{"formula": "bare tetragonal SrTiO3(001), TiO2-ended", "case": "ordered monolayer of the carboxylic acid C9H18O2 (R-COOH → RCOO* + H*, R = octyl, H* on a surface anion), packing density 4.95 molecules/nm², 3 per supercell", "xc": "rev-vdW-DF2", "remark": "this kind of calculation missed its lab check; such changes were mostly too negative", "work function change upon coating (vacuum level shift, no band bending) [eV]": -0.76}